Formula & Space group & Method & Mean Bader charge (Ba) [e] & Mean Bader charge (Ga) [e] & Mean Bader charge (H) [e] \\
\hline
BaGaH₅ & P2₁ & r²SCAN & 1.50 & 1.11 & -0.52 \\